Computed values

formula & space group & method & mean atomic volume [Å^3/atom] \\
\hline
Al$_{2}$RuCu$_{2}$ & I4/mmm & PBEsol & 12.7 \\